When the N$_{\mathrm{Ge}}$-C$_{\mathrm{Ge}}$ complex in Ge (at the measured lattice, charge -2, spin 1/2, about C1 symmetry, nucleus: Ge with 3 Ge at 2.49 to 2.53 Å, with the most spin) is calculated with PBEsol on HSE06 geometries (remark: probably depends on the cell's size; the isotropic part lacks core polarization), the a$_{iso}$(⁷³Ge) is -128 MHz and the ⁷³Ge anisotropic hf coupling A$_{aniso}$ (A∥ = A$_{iso}$ + 2A_aniso) is -4.80 MHz.
When As on Ge's site in rutile GeO2 [P42/mnm] (charge 0, spin 1/2, about D2h symmetry, nucleus: Ge with 6 O at 1.87 to 1.92 Å, 2.9 Å from the atom with the most spin, mean of 2 alike) is calculated with HSE06 (remark: this charge is never the stable one; the isotropic part lacks core polarization), the a$_{iso}$(⁷³Ge) is -18.7 MHz and the ⁷³Ge anisotropic hf coupling A$_{aniso}$ (A∥ = A$_{iso}$ + 2A_aniso) is 0.03 MHz.
When Zn on Si's site in zinc-blende SiGe [F-43m] (an ordered alloy, charge -1, spin 1/2, about Cs symmetry, nucleus: Ge with 3 Si at 2.38 to 2.39 Å and 1 Zn at 2.50 Å, with the most spin) is calculated with r2SCAN on HSE06 geometries (remark: probably depends on the cell's size; the isotropic part lacks core polarization), the a$_{iso}$(⁷³Ge) is -30.4 MHz and the ⁷³Ge anisotropic hf coupling A$_{aniso}$ (A∥ = A$_{iso}$ + 2A_aniso) is -10.8 MHz.
We ran r2SCAN on HSE06 geometries on the Ge$_{\mathrm{Zr}}$-C$_{\mathrm{O}}$ complex in monoclinic ZrO$_2$ (charge -1, spin 1/2, on the O site with 4 Zr at a mean 2.21 Å, about C1 symmetry, nucleus: Ge with 3 O at 1.81 to 1.87 Å and 1 C at 1.91 Å, part of the defect, 1.91 Å from the atom with the most spin) (remark: this charge is never the stable one; the isotropic part lacks core polarization) and found that its a$_{iso}$(⁷³Ge) is 26.3 MHz and its ⁷³Ge anisotropic hf coupling A$_{aniso}$ (A∥ = A$_{iso}$ + 2A_aniso) is -0.72 MHz.
When Be on Al's site next to Ge on Al's site in wurtzite AlN [P63mc] (charge +1, spin 1/2, about C1 symmetry, nucleus: Ge with 4 N at 1.87 to 1.88 Å, part of the defect, 3.75 Å from the atom with the most spin) is calculated with DD-PBE0 on HSE06 geometries (remark: the isotropic part lacks core polarization), the a$_{iso}$(⁷³Ge) is 0.50 MHz and the ⁷³Ge anisotropic hf coupling A$_{aniso}$ (A∥ = A$_{iso}$ + 2A_aniso) is -0.06 MHz.
We ran HSE06 on Al on La's site next to Ge on La's site in hexagonal La2O3 [P-3m1] (charge 0, spin 1/2, about C1 symmetry, nucleus: Ge with 3 O at 1.80 to 1.83 Å, part of the defect and with the most spin) (remark: this charge is never the stable one; the isotropic part lacks core polarization) and found that its a$_{iso}$(⁷³Ge) is -556 MHz and its ⁷³Ge anisotropic hf coupling A$_{aniso}$ (A∥ = A$_{iso}$ + 2A_aniso) is -19.7 MHz.